* Al4Sb3As (P-43m), Si on Al's site, an ordered alloy: DD-RSH-CAM + a hydrogenic model with r2SCAN's band mass (remark: spin-orbit coupling matters here, and is left out; this method missed its lab check) (+/0) thermodynamic transition level above the valence band edge 1.45 eV, (+/0) thermodynamic transition level below the conduction band edge 0.02 eV